First-principles data

Ti substituting for Mo at the coincidence interface of tetragonal MoSi2(110) with Ti-terminated TiN(111), one solute atom per 0.71 nm², matched at 4:9 surface cells, rotated by 0.1°, TiN strained by 0.9% and 0.6%
functional: r2SCAN meta-GGA
remark: not checked against measurements; an idealized interface, with no sites tried inside the TiN; may not be fully relaxed
solute segregation energy to the energetically preferred site from a substitutional site in bulk MoSi2 (negative if bound): -0.24 eV